When an O atom (neighbours Ga at 1.87 Å (which has 4 O), Ga at 1.92 Å (4 O), In at 2.11 Å (5 O); 2.56 Å from the defect) at an O vacancy (charge +2; the missing O was bonded to 2 In and 2 Ga; nearest metals Ga at 2.2 Å, In at 2.3 Å, Ga at 2.3 Å, In at 2.7 Å and Zn at 3.0 Å) in amorphous InGaZnO4 (1 eV broadening, energy scale calibrated to ZnO's measured peak) is calculated with LAK with a full core hole on r2SCAN geometries (remark: not checked against measurements; a learned potential made the glass; includes a lasting rearrangement of the glass), the peak absorption cross section at the oxygen K edge (1st peak out of 4) is 0.92 Mb, the σ<sub>abs</sub> at O K-edge peak 2 of 4 is 0.74 Mb, the σ<sub>abs</sub> at the 3rd of 4 O K-edge peaks is 0.60 Mb and the O K-edge NEXAFS peak height (absolute cross section, 4th of 4 peaks) is 0.41 Mb.

We ran PBEsol on a kink in the [1-11]-directed step bounding the (110) terrace of Mo (space group Im-3m) (modeled as a stepped and kinked (17 14 -5) surface, not reconstructed, inter-kink distance = 11.7 Å, terrace width = 9.1 Å) and found that its kink relaxation energy (unrelaxed minus relaxed) is 157 meV and its number of extra broken bonds per kink relative to the straight step (3.25 Å cutoff) is 1.33.